First-principles data

Formula	Space group	Method	Result
MgNiO2	P4/mmm	r²SCAN+U	maximum local spin magnetic moment μ_spin within a sphere 1.65 Bohr magnetons
K3N2NaO5	Immm	HSE06	calculated band gap 1.99 eV
CrFe3Mn2O24P6	P1	r²SCAN+U	distance between the nearest phosphorus and oxygen atoms 1.50 angstrom; distance between the nearest chromium and oxygen atoms 1.84 angstrom; distance between the nearest iron and oxygen atoms 1.90 angstrom; distance between the nearest manganese and oxygen atoms 2.02 angstrom
AuBr2ClRb	I4/mmm	r²SCAN+rVV10	mean net atomic charge of Rb from Bader analysis 0.89 e; mean net atomic charge of Au from Bader analysis 0.46 e; mean net atomic charge of Br from Bader analysis -0.40 e; mean net atomic charge of Cl from Bader analysis -0.55 e
ScSe2Y	R-3m	r2SCAN	Y 4d PDOS per atom integrated over occupied states 2.2; Sc 3d PDOS per atom integrated over occupied states 2.0; mean energy of the filled scandium 3d states measured from the Fermi level -3.13 eV; Se 4p PDOS per atom integrated over occupied states 4.7; mean energy of the filled selenium 4p states measured from the Fermi level -5.32 eV
AlPdScZn	F-43m	r2SCAN	distance between the nearest palladium and aluminum atoms 2.75 angstrom; distance between the nearest scandium and palladium atoms 2.75 angstrom; distance between the nearest scandium and zinc atoms 2.75 angstrom
O9S2Ta2	P21/c	r2SCAN	energy separation between the two highest valence bands 0.00 eV
FrO4Pu	P4/mmm	r2SCAN	valence-band hole effective mass within the ab plane 3.9 m₀; c-axis hole mass mh,c 1.7 m₀